Calculated properties

HSE06 hybrid DFT gives a selenium dopant on an oxygen site in bixbyite diindium trioxide (Ia$\bar{3}$, No. 206) (charge +1, spin 1/2, about C1 symmetry, nucleus: In with 6 O at 2.11 to 2.27 Å, 4.48 Å from the atom with the most spin) (remark: this charge is never the stable one; rough, as it's sensitive to the k-mesh; the isotropic part lacks core polarization) an isotropic hyperfine coupling constant a$_{iso}$ for ¹¹⁵In of -49.4 MHz and an axial hyperfine parameter b for indium-115 (with A∥ = a + 2b) of 6.92 MHz.